DFT results

1. Pd3Pb2Sb (space group P63/mmc), (11-20) slab: r²SCAN work function 4.44 eV
2. ordered Ba0.5Ca0.5Ag2 (space group P6/mmm), (10-13) slab: r²SCAN work function 2.64 eV